* NaMgRuCl₆ (sodium magnesium ruthenium chloride) [P-31c, #163]: DFT-r2SCAN magnetization M 0.00 μB/atom
* FeCo7 [Fm-3m]: DFT-r2SCAN magnetization M 1.94 μB/atom
* Ni-Ru-Ir-Al compound Ni₂RuIrAl₄ [R-3m, #166]: DFT-r2SCAN magnetization M 0.09 μB/atom
* Ti₂Se₃ (titanium selenide) [R-3, #148]: DFT-r2SCAN magnetization M 0.16 μB/atom
* Ti-V-Ga compound TiV₂Ga₃ [Cmmm, #65]: DFT-r2SCAN magnetization M 0.00 μB/atom
* dicobalt phosphide [Pm, #6]: DFT-r2SCAN magnetization M 0.00 μB/atom
* Mn-Zn compound MnZn₂ [P-62m, #189]: DFT-r2SCAN magnetization M 0.00 μB/atom
* RbCrP₂Se₅S₂ [C2, #5]: r2SCAN+rVV10 magnetization M 0.00 μB/atom
* CrRh4CuGa2 [P4/mmm]: DFT-r2SCAN magnetization M 0.00 μB/atom
* La4InGe3 [Pmm2]: DFT-r2SCAN magnetization M 0.00 μB/atom
* Na₂SbF₆ [P4₂/mnm, #136]: DFT-r2SCAN magnetization M 0.00 μB/atom
* BaMnRuP₂ (barium manganese ruthenium phosphide) [I-4m2, #119]: DFT-r2SCAN magnetization M 0.46 μB/atom
* V-Ir-Al compound V₂Ir₃Al [P4/mmm, #123]: DFT-r2SCAN magnetization M 0.00 μB/atom
* ZnNi2WO6 [R3]: r2SCAN+U magnetization M 0.00 μB/atom
* Na3Sc2NpSe6 [C2/m]: DFT-r2SCAN magnetization M 0.00 μB/atom
* CoFeS₂ (cobalt iron sulfide) [Aem2, #39]: r2SCAN+rVV10 magnetization M 0.00 μB/atom
* MnV₂Se₄ (manganese vanadium selenide) [C2/m, #12]: DFT-r2SCAN magnetization M 0.00 μB/atom
* Cu₃Mg₃(AsO₄)₄ [P2₁/c, #14]: DFT-r2SCAN magnetization M 0.04 μB/atom
* Sr2InMoO6 [P21/c]: r2SCAN+U magnetization M 0.10 μB/atom
* PaZrCo2 [Amm2]: DFT-r2SCAN magnetization M 0.00 μB/atom
* C₄H₈Cl₃MoO₂ [P-1, #2]: r2SCAN+rVV10 magnetization M 0.00 μB/atom
* Ti-Co-Ir compound Ti₂Co₃Ir₃ [Pmmm, #47]: DFT-r2SCAN magnetization M 0.00 μB/atom
* Ti-Au-Zn compound Ti₂AuZn [Pmmm, #47]: DFT-r2SCAN magnetization M 0.00 μB/atom
* Y4AuC2 [Cmcm]: DFT-r2SCAN magnetization M 0.00 μB/atom